Calculated properties

crystal	case	functional	remark	Xe 3d5/2 BE (vs. E_vac of the adsorbate-free surface, one-point calibration to experiment) [eV]
Si(111):Cl with a single Cl on every topmost Si atom	Xe atom (no bond to the surface) of reacted XeF2 (split into Xe (with no bond to the surface) and 2 × F (on Si)), coverage 0.87 per nm²	PBEsol ΔSCF on r²SCAN+rVV10 geometries	its lab check passed, but had no case like this; other products may be lower	675.10
bare TiO2 anatase (101) surface	Xe atom (no bond to the surface) of reacted XeF2 (split into Xe (with no bond to the surface) and 2 × F (on Ti)), coverage 0.86 per nm²	r²SCAN ΔSCF on r²SCAN+rVV10 geometries	its lab check passed, but had no case like this; other products may be lower	674.81